Simulation summary

a-In-Ga-O (cation ratio In:Ga = 1:5), Ga atom (neighbours O at 1.83, 1.83 and 1.84 Å; H at 1.67 Å; nearest metal Ga at 2.98 Å; 1.67 Å from the defect) at an O vacancy holding one H (charge +1; as H on metal; the missing O was bonded to 3 Ga; nearest metals Ga at 1.9 Å, Ga at 2.2 Å, Ga at 2.5 Å, Ga at 3.4 Å and Ga at 3.4 Å) by r2SCAN ΔSCF (remark: not checked against measurements; a learned potential made the glass; includes a lasting rearrangement of the glass; without the cell's charged background, about 0.2 eV higher per unit of positive charge) => XPS chemical shift ΔE_b of the Ga 2p level relative to its mean in the defect-free film -0.02 eV
a-In-Ga-O (cation ratio In:Ga = 2:1), Ga atom (neighbours O at 1.82, 1.83, 1.83 and 1.94 Å; nearest metal Ga at 3.00 Å; 3.17 Å from the defect) at interstitial H (charge +1; as a hydroxyl; nearest metals In at 2.5 Å, In at 2.6 Å, In at 2.7 Å, In at 2.7 Å and Ga at 3.2 Å) by LAK ΔSCF on r2SCAN geometries (remark: not checked against measurements; a learned potential made the glass; without the cell's charged background, about 0.2 eV higher per unit of positive charge) => XPS chemical shift ΔE_b of the Ga 2p level relative to its mean in the defect-free film 0.31 eV
GaN/SiO₂ heterostructure formed on the polar surfaces of GaN, Ga atom (bonded to 1 F at 1.76 Å and 3 N at 1.91 to 1.94 Å; bonded to the added F; 0.9 Å into the GaN from the interface at the Ga face (0001) of GaN) at a Ga dangling bond (backed by three N) with added F (charge 0; at the interface at the Ga face (0001) of GaN) in a stack by r2SCAN ΔSCF on HSE06 geometries (remark: atoms' shifts narrowly missed their lab check; one small model of the interface) => Ga 2p core-level shift relative to the same atom in the defect-free structure 0.28 eV
wurtzite AlN, pair made of lithium incorporated on the aluminum sublattice and gallium incorporated on the aluminum sublattice (LiAl–GaAl), charge -2, atom: Ga with 4 N at 1.88 to 1.98 Å, part of the defect by r2SCAN ΔSCF (remark: such values missed their lab check, which had only other elements) => Ga 2p BE shift referenced to the gallium-on-aluminum defect with charge 0 -1.17 eV, initial-state term of ΔE_B(Ga 2p) (reference: Ga on the Al site, defect charge 0) -1.16 eV, final-state contribution to the Ga 2p core-level shift relative to Ga on the Al site in charge state 0 -0.01 eV
wurtzite GaN, pair made of zinc incorporated on the gallium sublattice and arsenic incorporated on the nitrogen sublattice (ZnGa–AsN), charge +1, atom: Ga with 3 N at 1.91 to 1.94 Å and 1 As at 2.30 Å, 2.3 Å from the defect by r2SCAN ΔSCF (remark: such values missed their lab check, which had only other elements; the ground state's spin is unsure) => Ga 2p core-level shift relative to the perfect crystal 0.36 eV, initial-state Ga 2p binding-energy shift with respect to the pristine crystal 0.72 eV, core-hole screening component of the gallium 2p XPS chemical shift vs. the defect-free crystal -0.36 eV